Compound & Symmetry & Case & Method & Result \\
\hline
As2 Ga1 Pd7 & No. 139 & gallium-site silicon, 1 in 5 & DFT-PBEsol & near-Fermi-level density of states (DOS, window half-width ≈ 0.4 eV) 0.355 states/eV per atom \\
Sr5Ca2 & C2/m & - & r2SCAN+D3(BJ)-ATM & near-Fermi-level density of states (DOS, window half-width ≈ 0.4 eV) 1.173 states/eV per atom \\
In3 Ir2 Mg3 Rh1 & No. 189 & - & DFT-PBEsol & near-Fermi-level density of states (DOS, window half-width ≈ 0.4 eV) 0.412 states/eV per atom \\
hcp elemental barium & No. 194 & neutral helium in an interstitial position, 36-atom cell & DFT-r2SCAN & near-Fermi-level density of states (DOS, window half-width ≈ 0.4 eV) 1.708 states/eV per atom \\
Zn1 Zr5 & No. 123 & - & DFT-HSE06 & near-Fermi-level density of states (DOS, window half-width ≈ 0.4 eV) 0.948 states/eV per atom; Voigt–Reuss–Hill shear modulus 42.36 GPa; E$_{Hill}$ 110.4 GPa; C$_{11}$ 150.2 GPa; C$_{12}$ 52.40 GPa; C$_{13}$ 80.30 GPa \\
TaNb4C5 & R-3m & neutral Nb vacancy (site 1 of 2), 40-atom cell & HISS & near-Fermi-level density of states (DOS, window half-width ≈ 0.4 eV) 0.246 states/eV per atom \\
YIrGa & Pnma & - & DFT (LDA) & near-Fermi-level density of states (DOS, window half-width ≈ 0.4 eV) 0.602 states/eV per atom \\
Cd1 Sb5 Si2 Ti4 & No. 38 & middle pair & DFT-HSE06 & near-Fermi-level density of states (DOS, window half-width ≈ 0.4 eV) 0.421 states/eV per atom \\